{"formula": "Se vacancy with added H near the interface of amorphous HfO2 on monolayer WSe2", "case": "1.6 Å from interface 1, on the WSe2 monolayer side", "xc": "TASK", "remark": "one site in one model; one charge is only metastable; the same calculation in HSE06 missed its lab check", "transition level above valence band of monolayer WSe2 (-1/-2) [eV]": 1.82, "transition level above valence band of monolayer WSe2 (-2/-3) [eV]": 2.12}